Calculated properties

formula	symmetry	system	method	result
PbSnSeTe	P4/mmm	ε_[110] = -1%, uniaxial	PBEsol	energy relative to the unstrained cell 1.378 meV/atom; uniaxial stress, positive in tension -1.422 GPa
Co3NiSi8	Pm-3m	at p = 4 GPa	PBEsol	density of states within about 0.4 eV of the Fermi level 0.284 states/eV per atom
Si5C3	Pm	+2% uniaxial strain along [100]	PBEsol	volume 12.7 Å³ per atom
TiCrAlC	P-3m1	-1% (0001) biaxial strain	PET-MAD-S 1.6 (machine-learned potential)	energy relative to the unstrained cell 1.917 meV/atom; mean in-plane stress, positive in tension -2.579 GPa
Ba4ZrTiSn2O12	I4/mmm	+1% biaxial strain in the (100) plane	rigid-ion Morse (force field)	energy relative to the unstrained cell 2.715 meV/atom; mean in-plane stress, positive in tension 3.087 GPa
ordered Ge0.25Si0.75O2	P3	-	PBE+D3(BJ)	electron effective mass 0.62 electron masses
ordered K2Se0.25S0.75	Pm-3m	-	AM05	electron effective mass 0.35 electron masses
ordered MoS0.75Te1.25	Pm	+3% (001) biaxial strain	PBE+D3(BJ)	volume 22.8 Å³ per atom
LiGa2	Fm-3m	-	RPBE	volume 18.8 Å³ per atom
ordered Si0.5Sn0.5	Fm-3m	-	revPBE	volume 22.9 Å³ per atom
Sn2Ge2SeTe3	Cm	ε_[001] = -2%, uniaxial	PBE	volume 29.2 Å³ per atom
Zn2InAl3O8	R-3m	at p = 4 GPa	PBE	hole mass (harmonic mean over directions) 1.868 m_e